DFT results

Calculations on a surface O atom (bonded to 2 Hf, and to Al of the adsorbate; 1.4 Å below the adsorbate-free surface's top heavy atom) beside the adsorbed product of the step O-AlMe2* + H2O → O-AlMe(OH)* + CH4 (earlier: AlMe3 monomer binds at O-H and loses Me as CH4) on amorphous HfO2 with 6.7 OH per nm² (coverage 0.84 per nm²) with r2SCAN+rVV10 (remark: one small patch, and a learned potential made the glass; the product may have lower forms) yield a shortest bond length O-Hf of 2.06 Å, a longest bond length O-Hf of 2.20 Å and a bond length O-Al (to the adsorbate) of 1.79 Å.
Calculations on an added S atom (bonded to 1 O at 1.64 Å and 2 Al at 2.35 to 2.45 Å; 5.6 Å into the amorphous Al2O3 from the interface) at an O vacancy with added S (charge +2; 5.6 Å into the amorphous Al2O3 from the interface) in a stack of amorphous Al2O3 on amorphous InGaZnO4 with HSE06 ΔSCF (remark: atoms' shifts narrowly missed their lab check; one small model of the interface; includes a wider rearrangement of the stack) yield a core-level S 2p3/2 binding energy (on a scale that puts the mean O 1s line of the amorphous Al2O3 at 531 eV, calibrated to one measured line of each element) of 164.60 eV.